Simulation summary

underdense amorphous InGaZnO4 of density 5.53 g/cm³, O atom (bonded to 1 In, 1 Ga and 2 Zn; 3.91 Å from the defect) at an O vacancy (charge +2; the missing O was bonded to 3 Ga and 1 Zn; nearest metals Ga at 2.1 Å, Zn at 2.3 Å, Ga at 2.4 Å, Ga at 2.4 Å and Ga at 3.1 Å); HSE06 on r²SCAN geometries (remark: such values missed their lab check; a learned potential made the glass); ¹⁷O NMR quadrupolar coupling parameter C_Q: -2.11 MHz